DFT results

[DD-PBE0 on HSE06 geometries] α-Al2O3 [R-3c], Ga on Al's site, charge +1, spin 1/2, about C1 symmetry: total spin population on the Al atoms = -0.03 electrons, total spin population on the Ga atoms = 0.00 electrons, total spin population on the O atoms = 1.02 electrons